{"compound": "cubic LaH3", "method": "DFT (r2SCAN)", "average QTAIM charge of La [e]": 1.86, "average QTAIM charge of H [e]": -0.62}
{"compound": "CaYSc2S4", "space_group": "No. 10", "method": "DFT (r2SCAN)", "ΔE_f [eV per atom]": -2.21}
{"compound": "Li6OsN4", "space_group": "No. 137", "method": "DFT (r2SCAN)", "shear modulus [GPa]": 66.1, "elastic modulus [GPa]": 159, "Poisson's ratio": 0.20, "density ρ [g/cm³]": 4.46, "bulk modulus B [GPa]": 87.2, "A^U": 0.04}
{"compound": "TiCu5Sn2", "space_group": "No. 123", "method": "DFT (r2SCAN)", "CIELAB lightness L*": 81, "CIELAB red-green coordinate a*": 0.00, "CIELAB b*": 1, "C*": 1}
{"compound": "Ba4O3F2", "space_group": "No. 12", "method": "hybrid DFT (HSE06)", "calculated smallest direct gap [eV]": 4.49, "calculated band gap with SOC [eV]": 4.17}
{"compound": "C17H16O2", "space_group": "No. 4", "method": "r2SCAN with spin–orbit coupling", "SOC-induced valence-band spin splitting [meV]": 0.00, "spin splitting Δ_CB [meV]": 0.00}
{"compound": "Cs4CmO4", "space_group": "No. 12", "method": "r2SCAN+rVV10", "energy separation to the next valence band of the same spin [eV]": 0.25}
{"compound": "Mg2RhSi", "space_group": "No. 194", "method": "DFT (r2SCAN)", "mean Mg Bader volume [Å3]": 6.4, "mean Rh Bader volume [Å3]": 33.3, "mean Si Bader volume [Å3]": 20.6}
{"compound": "Cu3P2Se8", "space_group": "No. 164", "method": "r2SCAN+rVV10", "energy separation to the next valence band of the same spin [eV]": 0.02}
{"compound": "Mg2In3Sn2", "space_group": "No. 2", "method": "DFT (r2SCAN)", "real part ε_1 of the complex permittivity for 633 nm light": -39, "imaginary part of the relative permittivity at 633 nm": 25}
{"compound": "Mg2In", "space_group": "No. 2", "method": "DFT (r2SCAN)", "real part ε_1 of the complex permittivity for 633 nm light": -36, "imaginary part of the relative permittivity at 633 nm": 20}
{"compound": "SrAu3In3", "space_group": "No. 59", "method": "DFT (r2SCAN)", "average QTAIM charge of Sr [e]": 1.46, "average QTAIM charge of Au [e]": -0.97, "average QTAIM charge of In [e]": 0.48}
{"compound": "C16H13NO3", "space_group": "No. 2", "method": "r2SCAN+rVV10", "n-type DOS effective mass [m₀]": 6.0, "conduction-band effective DOS at 300 K [per cm³]": 3.7e+20, "energy separation to the next conduction band [eV]": 0.23, "m_h* [m₀]": 4.8, "valence-band density-of-states effective mass [m₀]": 4.0, "N_v at 300 K [per cm³]": 2e+20}
{"compound": "La4VOSe6", "space_group": "No. 186", "method": "DFT (r2SCAN)", "in-plane (ab) electron effective mass [m₀]": 6.9, "electron m* (∥ c) [m₀]": 2.7}
{"compound": "Sr2Mg6Ga3", "space_group": "No. 189", "method": "DFT (r2SCAN)", "shear modulus [GPa]": 19.3, "elastic modulus [GPa]": 49.3, "Poisson's ratio": 0.28, "density ρ [g/cm³]": 3.10, "bulk modulus B [GPa]": 37.0, "A^U": 0.05}
{"compound": "Cs2GaTiBr6", "space_group": "No. 71", "method": "r2SCAN+U+rVV10", "cell volume per atom [Å^3/atom]": 33.7}